Q: What does r2SCAN+rVV10 give for the reaction Hf(NMe2)4 → C8H23HfN4* + H* (by C-H scission; Hf(NMe2)4 = tetrakis(dimethylamido)hafnium) at a full inhibitor layer of benzenethiol (bound by PhSH → C6H5* + S* + ½ H2; 1.9 per nm²) on pristine Ru(0001) (supercell area of 1.57 nm²) (remark: the inhibitors move aside, over an unknown barrier)?
A: The transition-state Bader charge of the reacting Ru atom is 0.06 e, the transition-state Bader charge of the reacting C atom is 0.50 e and the transition-state Bader charge of the reacting H atom is -0.16 e.